Simulation summary

VPd3 (Pm-3m), Pb substituting for V, 1 in 8 by HSE06 hybrid DFT (remark: not the ground state; doubtful: it includes the strain energy of another functional's geometry) -> substitution energy -1.4 eV
MgWRh<sub>2</sub>(110) (#123), 6.1 Å slab by MS-PBEl -> work function 4.3 eV